At the r2SCAN+rVV10 level, the removal of one surface atom as Ru(g) on Ru(10-10) surface carrying 2.2 adsorbed sulfur atoms per nm², with no termination before adsorption (0.92 nm² surface cell) (remark: not checked against measurements; an upper bound; r2SCAN+rVV10's magnetism here may be an artefact) shows a removal energy of the most easily removed site found, with surface species providing any ligands of 7.70 eV. According to r2SCAN+rVV10, one N2 molecule in non-crystalline TiO2 (bottleneck of one cell, d(center–nearest atom) = 1.57 Å in the unperturbed host, guest–host d_min = 2.17 Å for N···O) (remark: not checked against measurements; a learned potential made the glass; bonds of the glass change; the gas only turns or shifts at the saddle; the barrier is only a lower bound for its path; a lower path may be missing) has a permeation barrier (highest point on the lowest-barrier path through the glass, relative to the free gas) of 4.32 eV, an energy barrier for diffusion along the easiest path through the glass (highest point minus lowest-energy site) of 3.55 eV and a ZPE correction to the activation energy of permeation of 0.07 eV. According to G0W0@ωB97X-D3(BJ)//ωB97X-D3(BJ), gaseous WF5(SMe) (name: pentafluoro(methanethiolato)tungsten) (remark: not checked against measurements) has an ionisation energy of occupied level 13, counted from the highest, degenerate levels grouped of 17.1 eV, an ionisation energy of occupied level 14, counted from the highest, degenerate levels grouped of 17.6 eV, an ionisation energy of occupied level 15, counted from the highest, degenerate levels grouped of 18.0 eV, an ionisation energy of occupied level 16, counted from the highest, degenerate levels grouped of 18.1 eV, an ionisation energy of occupied level 17, counted from the highest, degenerate levels grouped of 18.8 eV and an ionisation energy of occupied level 18, counted from the highest, degenerate levels grouped of 21.3 eV. At the r2SCAN+rVV10 level, an antiparallel bilayer of Bi2SeTe2 in AbCaB CbAcB stacking (atomic planes listed from the bottom, A/B/C for anions and a/b/c for cations) (remark: not checked against measurements) shows a dipole potential step (upper vacuum relative to lower vacuum) of 38.5 mV, a site-averaged interlayer electrostatic potential difference φ_upper − φ_lower of 39.3 mV and an electron transfer from the bottom layer to the top layer of -1.38 ×10¹² cm⁻². At the HSE level, a vacancy–Sb defect pair (V_Si–Sb_Si) in diamond cubic elemental silicon (energetically preferred configuration in each charge state) (remark: the spin is unsure) shows a (−1/0) thermodynamic transition level above the valence band edge of 0.79 eV, a pressure coefficient of ε(0/-1) − EV of -21 meV/GPa and a rate of change with pressure of EC − ET for the (0/-1) level of 4 meV/GPa. At the PBEsol on r2SCAN geometries level, an extra Ni atom in amorphous silicon oxycarbide with 9% C and no H (Fermi level at mid-gap) (remark: not checked against measurements; the glass is a bond-switching model) shows a q of the most stable charge state of 0.00 e. At the r²SCAN level, an In atom (bonded to 5 O; 3.66 Å from the defect) at an O vacancy holding two H (charge +2; as one H on metal and a hydroxyl; the missing O was bonded to 2 In and 2 Zn; nearest metals In at 1.9 Å, Zn at 2.1 Å, Zn at 2.2 Å, In at 2.6 Å and Zn at 3.7 Å) in amorphous multicomponent oxide with In, Ga and Zn cations in a mole ratio of 5:1:3 (remark: not checked against measurements; a learned potential made the glass; without the cell's charged background, about 0.2 eV higher per unit of positive charge; with the core hole its sign may differ) shows an In 1s binding energy shift in the initial-state approximation, relative to the In mean in the pristine film of 0.05 eV and an In 1s binding energy shift without final-state effects, relative to the same atom in the absence of the defect of -0.01 eV. At the r²SCAN level, an H atom (neighbours Zn at 1.63 Å (which has 3 O), Zn at 1.73 Å (4 O), Zn at 1.97 Å (4 O); nearest O at 2.47 and 2.49 Å) at interstitial H (charge -1; as H on metal; nearest metals Zn at 1.6 Å, Zn at 1.7 Å, Zn at 2.0 Å, Zn at 2.7 Å and Zn at 3.4 Å) in a-Ga-Zn-O (cation ratio Ga:Zn = 1:2) (remark: such values missed their lab check, which had only other elements; a learned potential made the glass; usually not the lowest form at this charge) shows a ²H QCC (C_Q) of 0.042 MHz and a ηQ of 0.83. According to r2SCAN+rVV10, the etch step (*O)2(*S)SiF + HF(g) + NH3(g) → (*O)(*S)SiF2 + *OH + NH3(g) (HF breaking the Si-O back bond, with NH3 as the proton's relay; S in place of one of the site's O neighbours) on α-cristobalite SiO2(101) with 4.9 single silanols per nm² (1.63 nm² cell) (remark: not checked against measurements; the product is barely a minimum) has a reaction energy before product desorption, relative to the separated reactants of -0.57 eV. According to r2SCAN with half a core hole, an O atom (neighbours Ga at 1.82 Å (which has 4 O), Ga at 1.87 Å (4 O), Ga at 2.11 Å (6 O)) in amorphous Ga2O3 (a-Ga2O3) (defect-free quenched configuration #5, spectral broadening 1 eV, measured ZnO peak used as the energy calibration standard) (remark: such values missed their lab check; a learned potential made the glass) has an O K-edge absorption onset at a cross section of 0.25 Mb of 532.47 eV, a centroid energy of the O K-edge absorption spectrum between 528 and 548 eV of 539.12 eV, a photon energy of the 1st of 4 absorption maxima at the oxygen K edge of 534.8 eV, an O K-edge absorption peak energy (2nd of 4 peaks) of 538.9 eV, a position of the 3rd of 4 oxygen K-edge X-ray absorption peaks of 541.3 eV and an energy of the 4th of 4 peaks in the oxygen K-edge X-ray absorption spectrum of 546.3 eV. At the ωB97X-D3(BJ) level, the transition state of the gas-phase ligand exchange Ta((CH3)3CN)(N(CH3)2)3 + BCl3 → Ta((CH3)3CN)(N(CH3)2)2Cl + BCl2N(CH3)2 (reaction step 2 of 2 on the singlet potential energy surface) shows a B–N distance (bond formed in the reaction) of 1.44 Å and a B–N Mayer BO (bond made in the reaction) of 1.16. At the r2SCAN ΔSCF on r2SCAN+rVV10 geometries level, a C atom (bonded to 3 H and Si; C-Si 1.85 Å; one of 5 alike) of intact adsorbed SiMe3(NHSiMe3) on pristine β-Si3N4(0001) (areal coverage of 0.67 per square nanometer) (remark: not checked against measurements; the surface is metastable, as it has a lower form; at best metastable, as a reacted form is lower) shows a core-level C 1s binding-energy shift (relative to C bonded to 3 H and Si in gaseous SiMe3(NHSiMe3)) of 0.67 eV, an initial-state part of the C 1s shift (relative to C bonded to 3 H and Si in gaseous SiMe3(NHSiMe3)) of 1.65 eV and a final-state (screening) part of the C 1s shift (relative to C bonded to 3 H and Si in gaseous SiMe3(NHSiMe3)) of -0.98 eV.